Ga5P2As2Sb (space group R3m), +0.5% isotropic strain within the (10-10) plane by HSE -> computed band-gap energy 0.4 eV
AlIn3N4 (space group P-43m), +2% isotropic strain within the (001) plane by GFN1-xTB (tight binding) -> E_strained − E_unstrained 4.096 meV atom⁻¹, average in-plane stress (σxx + σyy)/2 (tensile > 0) 2.058 GPa
Sr2LuPO6 (space group Fm-3m), started as R-3 by GGA-PBEsol -> minimum optical phonon frequency ω_min at the Γ point (imaginary modes negative) 51.62 1/cm, mean electronic dielectric constant ε∞ 4.157, n∞ (orientational average) 2.039, birefringence (ne − no) 0.000
NiAu2In4 (space group R-3m) by PET-OMat-S (machine-learned potential) -> G_VRH 14.70 GPa, Hill-averaged Young's modulus 40.93 GPa, elastic stiffness coefficient c11 75.37 GPa, elastic stiffness coefficient c12 58.46 GPa, elastic stiffness coefficient c13 52.48 GPa, elastic stiffness coefficient c33 93.80 GPa
Ni3LaSi (space group P4mm) by revTPSS (remark: doubtful: it includes the strain energy of another functional's geometry) -> enthalpy of formation -0.5 eV per atom
SnLaN2I (space group P2_1/m), at a pressure of 2 GPa by r²SCAN -> mean atomic volume 23 Å³ per atom
La2Zr2BiPb (space group Imma) by rev-vdW-DF2 (remark: doubtful: it includes the strain energy of another functional's geometry) -> enthalpy of formation -0.5 eV per atom
NbVCN (space group I4_1md) by SevenNet-l3i5 (machine-learned potential) -> mean atomic volume 10 Å³ per atom
AlGaB2P4 (space group Pm) by GGA-PBEsol -> hole effective mass (harmonic mean over directions) 0.300 m_0, G_VRH 75.54 GPa, Hill-averaged Young's modulus 184.2 GPa, isotropic Poisson ratio (VRH) 0.219, Vickers hardness (empirical model) 11.41 GPa
BaGeAs (space group P-6m2) by GGA-PBEsol -> bulk modulus B0 47 GPa
K2LaBiTe4 (space group P2/m) by mTASK -> computed minimum direct energy gap 2.662 eV
Al4NAs2Sb (space group I-4), keeping the Ga4NAs2Sb lattice by BEEF-vdW (remark: without LO-TO splitting) -> highest optical phonon frequency at Γ 498 1/cm